Simulation summary

reaction Ru(EtCp)2* → Ru(cyclo[C(CHCH3)CHCHCHCH])(EtCp)* + H* on Al-terminated RuAl(100) precovered with 2.5 CH3 per nm², 1.61 nm² surface supercell by r2SCAN+rVV10//rev-vdW-DF2 (remark: the same calculation in rev-vdW-DF2 missed its lab check on clean surfaces' barriers) → energy barrier for the surface reaction from the adsorbed initial state 1.35 eV, ETS(covered) − ETS(clean), both relative to the gas phase -0.22 eV
pyridine adsorbed on bare IrO2(110), coverage 0.83 per nm², intact by r2SCAN+rVV10 (remark: the thin slab distorts) → substrate deformation energy E_def,sub 0.18 eV, deformation energy of the adsorbate 0.04 eV, adsorbate-slab interaction energy, excluding deformation energies -3.12 eV, nonlocal dispersion component of E_ads -0.42 eV
gaseous SbMe2(NiPr2), name: (diisopropylamido)dimethylantimony by G0W0@ωB97X-D3(BJ)//ωB97X-D3(BJ) (remark: not checked against measurements) → binding energy of occupied level 14 counted down from the HOMO, degenerate levels counted once 18.3 eV, binding energy of occupied level 15 counted down from the HOMO, degenerate levels counted once 19.7 eV, binding energy of occupied level 16 counted down from the HOMO, degenerate levels counted once 21.9 eV, binding energy of occupied level 17 counted down from the HOMO, degenerate levels counted once 22.3 eV, binding energy of occupied level 18 counted down from the HOMO, degenerate levels counted once 23.1 eV, binding energy of occupied level 19 counted down from the HOMO, degenerate levels counted once 24.8 eV
(0001) face of hexagonal-phase La₂O₃ after hydroxylation, with OH at an areal density of 10.0 nm⁻², surface O atom (bonded to 2 La, and to Ta of the adsorbate; 0.2 Å below the adsorbate-free surface's top heavy atom) beside the adsorbed product of the step O-Ta(NtBu)(NEt2)2* + H2O → O-Ta(NtBu)(NEt2)(OH)* + HNEt2 (earlier: Ta(NtBu)(NEt2)3 binds at O-H and loses NEt2 as HNEt2), adsorbed at a surface density of 0.83 × 10¹⁴ per cm² by HSE06 ΔSCF on r2SCAN+rVV10 geometries (remark: its lab check passed, but had no case like this; one of several forms of this termination; the surface is metastable, as it has a lower form; the substrate's O line converged slowly; the product may have lower forms; a little less sure, as it converged slowly) → O 1s chemical shift referenced to the substrate's own O 1s line 0.96 eV
freestanding (110)-oriented film of GeO₂ in the α-PbO₂ structure (Pbcn, 8 cation layers thick), bare slab, Miller indices for a 4.3 × 5.3 × 4.8 Å cell by r2SCAN on r2SCAN+rVV10 geometries (remark: not checked against measurements) → surface energy γ (mean of both faces) 1.4 J m-2, relative energy with respect to the bulk rutile phase (P42/mnm) 292.6 meV per cation, ΔE_bulk of the parent crystal vs. rutile (P42/mnm) 108.8 meV per cation, absolute vacuum-level difference between the two surfaces 0.00 eV
interstitial H atom in the vicinity of the a-HfO₂/a-Al₂O₃ interface, site in a-HfO₂ at 2.7 Å from interface no. 1, bound to 1 O in the +1 state and to 2 Hf in the -1 state by HISS (remark: one site in one model; includes a wider rearrangement of the stack; its depth differs with its charge; the same calculation in HSE06 missed its lab check) → trap energy ET − EV for the +1/-1 transition, with respect to the a-HfO₂ valence band 4.20 eV
the aqueous equilibrium [Sc(C2O4)(H2O)5]⁺ + C2O4²⁻ ⇌ [Sc(C2O4)2(H2O)3]⁻ + 2 H2O, ligand, in any protonation state: oxalate by LC-ωPBE-D3(BJ)/SMD//B3LYP-D4 with no outer waters (remark: the same calculation in ωB97M-V/SMD missed its lab check; the method's mean absolute error on like measurements is 10.4 log units) → log10 of the association constant at 25 °C 16.6
isolated Ti adatom on 2% biaxially compressed free-standing monolayer 2H-WSe₂ by hybrid DFT (HSE06) (remark: the same atoms are lower as another defect; such sites, shapes and spins missed their lab check) → elevation of the titanium atom above the sheet's outer plane of atoms with charge +1 1.81 angstrom, atomic charge of Ti by Bader partitioning, total charge +1 0.98 e, overall spin moment when the charge is 0 4 μ_B, d(Ti–Se) to the nearest neighbour at q = 0 2.67 angstrom, elevation of the titanium atom above the sheet's outer plane of atoms with charge 0 1.91 angstrom, atomic charge of Ti by Bader partitioning, total charge 0 0.69 e
amorphous oxide of In and Zn in the atomic ratio 1:1, Zn atom (bonded to 4 O; 3.41 Å from the defect) at interstitial H (charge -1; as H on metal; nearest metals Zn at 1.6 Å, In at 2.0 Å, In at 2.7 Å, Zn at 2.7 Å and Zn at 2.8 Å) by DFT (r2SCAN) (remark: such values missed their lab check; a learned potential made the glass; usually not the lowest form at this charge; includes a lasting rearrangement of the glass) → ⁶⁷Zn NMR quadrupolar coupling parameter C_Q 13.6 MHz, asymmetry parameter η of the electric field gradient tensor 0.80
H-covered Ge(100)-p(2×1) with all dimers doubly occupied (one H per dimer Ge), C atom (in C8H24N4Ta; bonded to 3 H and N; one of 8 alike) of the adsorbed product of the step Ge-H* + Ta(NMe2)5 → Ge-Ta(NMe2)4* + HNMe2, adsorbed at a surface density of 0.78 × 10¹⁴ per cm² by PBEsol ΔSCF on r2SCAN+rVV10 geometries (remark: its lab check passed, but had no case like this; the product may have lower forms) → EB(C 1s) (adsorbate-free surface E_vac = 0, calibrated to one experimental line) 290.83 eV
2H-AlN, scandium-oxygen pair (Sc_Al–O_N), charge +1, atom: Sc with 3 N at 2.02 to 2.06 Å and 1 O at 2.10 Å, part of the defect by DFT (r2SCAN) → ground-state partial charge on scandium from Bader analysis 1.87 e
alpha-Al₂O₃, scandium-for-aluminum substitution (Sc_Al), charge +1, spin 1/2, about C1 symmetry, nucleus: Al with 5 O at 1.78 to 1.97 Å, 2.4 Å from the atom with the most spin by hybrid DFT (HSE06) → ²⁷Al CQ 6.29 MHz, ηQ 0.53, atomic spin population (Voronoi partitioning) 0.001 electrons, l = 0 projected spin population in the atom's PAW sphere -0.001 electrons, p contribution to the site's PAW-sphere spin magnetisation -0.002 electrons, Nd↑ − Nd↓ in the atom's PAW sphere 0.001 electrons
the gas-phase oxygen transfer MoBr4 + N2O → MoOBr4 + N2 by ωB97X-D3(BJ) → reaction entropy ΔSr (298 K, 1 bar) -10.7 J/(mol K), ΔZPE_rxn -5.8 kJ/mol
bulk ZnSe (F-43m) in which 1.56% of the selenium sites are occupied by phosphorus (impurity density 3.4×10²⁰ cm⁻³), neutral dopants arranged periodically, fixed undoped r2SCAN cell, without spin-orbit interaction by LAK on r2SCAN geometries (remark: the same calculation in HSE06 missed its lab check) → Burstein–Moss shift ΔEBM (undoped host, rigid bands, same hole concentration) 0.178 eV, hole optical mass from rigid-band filling of the pure host to the same carrier concentration 0.702 m_e, unscreened plasma frequency ħω_p (rigid-band model of the undoped host, same hole density) 0.821 eV
antiparallel bilayer of GaSe-type InS in AbbA AccA stacking, bottom-up stacking notation, uppercase anions by optB86b-vdW (remark: not checked against measurements) → energy difference from the AbbA BaaB stacking 86.36 meV per unit cell, interlayer distance between facing atomic planes 3.661 angstrom
wurtzite GaN, silicon-cadmium pair (Si_Ga–Cd_Ga), charge +1, spin 1/2, about C1 symmetry, nucleus: Cd with 4 N at 2.13 to 2.27 Å, part of the defect, 2.27 Å from the atom with the most spin by hybrid DFT (HSE06) (remark: the isotropic part lacks core polarization) → Fermi contact coupling constant of ¹¹¹Cd 451 MHz, axial hyperfine parameter b of ¹¹¹Cd (defined by A∥ = a + 2b) -48.6 MHz
H₂* + Cl* → HCl* + H* on Ir(111) (7.8 Cl/nm² precoverage), 1.03 nm² surface supercell by harmonic transition-state theory on r2SCAN+rVV10//rev-vdW-DF2 (remark: the same calculation in rev-vdW-DF2 missed its lab check on clean surfaces' barriers; the layer rearranges into a higher form than its reference, and a lower one may exist; the search may have missed a lower arrangement of the layer) → log10 of the forward rate constant in s⁻¹ at 200 °C, per site at unit coverages 8.8, log10 of the forward rate constant in s⁻¹ at 300 °C, per site at unit coverages 9.5, log10 of the forward rate constant in s⁻¹ at 400 °C, per site at unit coverages 10.0, log10 of the site-normalized backward rate constant in s⁻¹ at unit coverages, 300 °C 8.1
SnS-type monolayer of PbGeSe₂ (Ge and Se above, Pb and Se below), high-symmetry nonpolar form, at the FE lattice parameters by r2SCAN+rVV10 (remark: not checked against measurements) → energy relative to the polar phase 220.46 meV per 4-atom cell
reaction [Ta(C₂H₃O₂)(OH)₅]⁻(aq) ⇌ [TaO(C₂H₃O₂)(OH)₄]²⁻(aq) + H⁺(aq), ligand, in any protonation state: acetate by PBE0-D3(BJ)/SMD//B3LYP-D4 with no outer waters and a literature proton hydration energy (remark: the same calculation in ωB97M-V/SMD missed its lab check; the method's mean absolute error on like measurements is 4.1 log units) → −log Ka at 25 °C 11.6
4H-SiC [P6₃mc], chlorine-boron pair (Cl_C–B_Si), ground-state configuration in each charge state by DFT (r2SCAN) (remark: not checked against measurements) → ε(+/0) − Ev 2.09 eV, linear pressure coefficient of ε(+1/0) − E_VBM 5 meV/GPa, ∂(E_CBM − ε(+1/0))/∂P -3 meV/GPa
α-AlF₃(01-12) (CN = 5 site), ligand transfer F* + B(CH3)3 → CH3* + BF(CH3)2, which hands CH3 to a top Al atom (originally bonded to 5 F), surface unit cell of 1.92 nm² by HSE06-D3(BJ)//r2SCAN+rVV10 (remark: not checked against measurements) → pre-reaction adsorption energy, negative for a bound state -0.63 eV, energy of the separated products relative to the separated reactants 1.21 eV, energy of the adsorbed product state with respect to the separated reactants -0.04 eV, energy to desorb the gaseous product 1.25 eV
reaction Ru(C2H5)Cp(CO)2* → Ru(C2H5)Cp(CO)* + CO* on Ru(10-15) precovered with 8.9 O per nm², 1.69 nm² surface supercell by RPBE//rev-vdW-DF2 (remark: the layer has a lower arrangement that the search missed; the barrier may be too high, as the path starts above the reactants' lowest state; the layer rearranges into a higher form than its reference, and a lower one may exist; the search may have missed a lower arrangement of the layer) → transition-state energy relative to the gas-phase reactant 0.52 eV
SiO₂ on the (0001) and (000-1) surfaces of 4H-SiC, C atom (bonded to 1 C at 1.56 Å and 3 Si at 1.91 to 1.94 Å; 1.7 Å from the defect's centre; 6.3 Å into the 4H-SiC from the interface at the Si face (0001) of 4H-SiC) at a Si vacancy (charge +1; spin moment 1 μB; 5.8 Å into the 4H-SiC from the interface at the Si face (0001) of 4H-SiC) in a stack by r2SCAN ΔSCF on HSE06 geometries (remark: atoms' shifts narrowly missed their lab check; one small model of the interface; the mean of any spin-split line; atoms move off their sites) → C 1s BE shift vs. the same atom without the defect 1.07 eV
β-Si₃N₄(0001) with 6.0 NH₂/nm² and 6.0 NH/nm², band of the scissor of NH2 bonded to two Si (one mode per cell) at the reacting site before the step N-MoF5* + N2H4 → N-MoF4(NHNH2)* + HF (earlier: MoF6 binds at N-H and loses F as HF; one surface proton had also moved), 1.5 nm² supercell by DFT-PBEsol (remark: not checked against measurements; rough, from few k-points) → IR intensity per cell summed over both in-plane directions 98 km/mol
intermetallic CuAl₂ [I4/mcm], vanadium-for-copper substitution by optB86b-vdW on r2SCAN geometries (remark: not checked against measurements) → defect formation energy of dissolved V, chemical potentials fixed by bulk V and bulk Cu 1.14 eV
the second intermediate in the aqueous cleavage of the Si-As bond of SiF3-AsH2 (a cluster model of arsenic-doped silicon) by water, 3 further explicit waters, in pure water, associative path; at this point: adduct by ωB97M-V/SMD//B3LYP-D4 → Wiberg bond index (WBI) for the Si-As bond to the departing group 0.88, partial charge on the central Si from IAO population analysis 1.72 e, IAO partial charge of the leaving arsenic atom -0.15 e, Si-O Wiberg bond order (new bond) 0.65
V_As near the Al₀.₂₅Ga₀.₇₅As/GaAs(001) interface, with the Al₀.₂₅Ga₀.₇₅As pseudomorphic, Al₀.₂₅Ga₀.₇₅As side of interface 1, d = 5.0 Å, NN = 1 Al + 3 Ga by hybrid DFT (HSE06) (remark: one site in one model; includes a wider rearrangement of the stack; this method missed its lab check; includes rebonding) → configuration-coordinate difference ΔQ between the +1 and -1 charge states 37.4 amu^½ Å
ferroelectric orthorhombic HfO₂, lanthanum-for-hafnium substitution (La_Hf), N↑ − N↓ equivalent to 3 μB at q = +2 and 2 μB at q = +1 by DD-r2SCAN (remark: the same atoms are lower as another defect; the spin is unsure; from an extrapolated curve; such values missed their lab check) → Franck–Condon energy EFC in final charge state +2, from the ground-state geometry of initial charge state +1 1.15 eV, SHR in charge state +2, from the geometry of charge state +1 34
the reaction cod* → cyclo[CH2CH2CHCHCH2CHCHCH]* + H* on Rh(100), cod: 1,5-cyclooctadiene by harmonic transition-state theory on r2SCAN+rVV10//rev-vdW-DF2 (remark: the same calculation in rev-vdW-DF2 missed its lab check on barriers) → log10(kf/s⁻¹) at 200 °C 12.7, log10(kf/s⁻¹) at 300 °C 12.7, log10(kf/s⁻¹) at 400 °C 12.7, log10 of the site-normalized backward rate constant in s⁻¹ at unit coverages, 300 °C 6.1, log10 γ at 300 °C, γ = reaction probability per gas-surface collision 0.0
Au/Co(0001) (single adatom, B step, triangular microfacet) by transition-state theory on r2SCAN+rVV10 with RPBE's prefactor (remark: this method missed its lab check on barriers) → step-edge diffusion hop rate per path along the lower side of the step at 25 °C 2e+06 s⁻¹, step-edge diffusion hop rate per path along the lower side of the step at 100 °C 2.8e+07 s⁻¹, step-edge diffusion hop rate per path along the lower side of the step at 250 °C 5.8e+08 s⁻¹, step-edge diffusion hop rate per path along the lower side of the step at 400 °C 3.1e+09 s⁻¹
(0001)-oriented InN with a surface that is 2×2 reconstructed with N adatoms and otherwise covered by adsorbed hydrogen, reaction C2H5* + H* → C2H6(g) (recombinative desorption) at an adatom and the nearest rest atom (N-C2H5 and In-H), surface cell area 1.30 nm² by transition-state theory on RPBE//r2SCAN+rVV10 (remark: r2SCAN+rVV10 missed its lab check on barriers) → log₁₀ of the first-order rate constant for barrier crossing at 400 °C, in s⁻¹ -12.5, log₁₀ of the first-order rate constant for barrier crossing at 550 °C, in s⁻¹ -7.6, log₁₀ of the first-order rate constant for barrier crossing at 700 °C, in s⁻¹ -4.2
a-InGaZnO (In:Ga:Zn = 1:4:1), Zn atom (bonded to 4 O; 2.94 Å from the defect) at an O vacancy holding two H (charge 0; as two H on metals; the missing O was bonded to 1 In, 1 Ga and 1 Zn; nearest metals Zn at 2.1 Å, Ga at 2.2 Å, In at 2.6 Å, Ga at 2.8 Å and Zn at 3.1 Å) by HSE06 on r2SCAN geometries (remark: such values missed their lab check; a learned potential made the glass) → ⁶⁷Zn NMR quadrupolar coupling parameter C_Q 9.7 MHz